We ran r2SCAN on the (210) surface of Zr3NbP8 (Pm) and found that its specific surface energy is 0.97 J/m2.
We ran r2SCAN on the orthorhombic magnesium sulphide(102) surface (No. 62) and found that its specific surface energy is 0.55 J/m2.
When the monoclinic Hg2ZnSe3(22-1) surface (No. 9) is calculated with r2SCAN+rVV10, the specific surface energy is 0.43 J/m2.
We ran r2SCAN+rVV10 on the (010) surface of CuAsTe (Pnma) and found that its specific surface energy is 0.53 J/m2.
We ran r2SCAN on the trigonal Ti2TaO2N(20-23) surface (No. 152) and found that its specific surface energy is 2.18 J/m2.
We ran r2SCAN on the triclinic Ag9Cu3V4O16(011) surface (No. 1) (remark: may be polar) and found that its specific surface energy is 0.52 J/m2.
We ran r2SCAN+rVV10 on the (100) facet of orthorhombic KV2Mo2O8(AsO4) (No. 19) and found that its specific surface energy is 0.56 J/m2.
We ran r2SCAN on the (100) surface of MoRe2Al (Fm-3m) and found that its specific surface energy is 3.05 J/m2.
When the (123) surface of CuB2O4 (I-4) is calculated with r2SCAN+U (remark: may be polar), the specific surface energy is 1.10 J/m2.
When the (20-21) surface of Sc2TaN3 (P63/mmc) is calculated with r2SCAN, the specific surface energy is 2.33 J/m2.
When the trigonal CaMgZnAs2(10-12) surface (No. 156) is calculated with r2SCAN, the specific surface energy is 0.74 J/m2.
We ran rev-vdW-DF2 on the (001) surface of Ta6RhS2 (I4/mmm) and found that its specific surface energy is 0.29 J/m2.
We ran r2SCAN on the trigonal Sr2SeF2(01-11) surface (No. 164) and found that its specific surface energy is 0.37 J/m2.
We ran r2SCAN on the tetragonal TiRh2Cu(111) surface (No. 131) and found that its specific surface energy is 2.37 J/m2.
We ran r2SCAN+rVV10 on the monoclinic ordered K1.5Na0.5SnS3(11-1) surface (No. 12) and found that its specific surface energy is 0.35 J/m2.
We ran r2SCAN+rVV10 on the tetragonal ordered Mg0.5Cd0.5SiAs2(100) surface (No. 82) and found that its specific surface energy is 1.05 J/m2.
We ran r2SCAN on the monoclinic HfZr2O6(311) surface (No. 14) and found that its specific surface energy is 1.39 J/m2.
When the orthorhombic dysprosium(III) oxide(001) surface (No. 60) is calculated with r2SCAN, the specific surface energy is 1.37 J/m2.
When the monoclinic iron sesquioxide(20-1) surface (No. 12) is calculated with r2SCAN, the specific surface energy is 0.73 J/m2. Experiment gives Fe2O3 (R-3c) a mean surface energy of 1.35 J/m² (300 K).
We ran r2SCAN+rVV10 on the (100) surface of LiGdHg14Be4Se20 (P1) and found that its specific surface energy is 0.44 J/m2.
When the (01-12) surface of YAgZnAs2 (P3m1) is calculated with r2SCAN, the specific surface energy is 0.61 J/m2.
We ran r2SCAN on the orthorhombic Ti4N3(100) surface (No. 65) and found that its specific surface energy is 1.86 J/m2.
When the hexagonal HoErOs4(10-10) surface (No. 186) is calculated with r2SCAN+rVV10, the specific surface energy is 2.70 J/m2.
We ran r2SCAN on the hexagonal Rh3Ir(30-31) surface (No. 194) and found that its specific surface energy is 2.42 J/m2.